Computed values

r2SCAN on HSE06 geometries run on 2H-AlN, Y_Al–V_Al pair, charge 0, spin 3/2, about Cs symmetry, nucleus: N with 3 Al at 1.87 to 1.90 Å and 1 Y at 2.61 Å, 3.46 Å from the atom with the most spin (remark: in a test radical the isotropic part was over 25% off the all-electron value) finished: isotropic ¹⁴N hyperfine coupling a = 7.80 MHz, axial ¹⁴N hyperfine coupling b (A∥ = a + 2b) = 3.91 MHz
PBEsol on HSE06 geometries run on wurtzite GaN, Co_Ga defect, charge +1, spin 5/2, about C3v symmetry, nucleus: N with 1 Co at 1.91 Å and 3 Ga at 1.98 to 1.99 Å, 1.91 Å from the atom with the most spin, mean of 3 alike finished: isotropic ¹⁴N hyperfine coupling a = 5.74 MHz, axial ¹⁴N hyperfine coupling b (A∥ = a + 2b) = 1.30 MHz, quadrupole coupling eQVzz/h of ¹⁴N = -0.30 MHz, net spin on the atom (in its Voronoi cell) = 0.345 electrons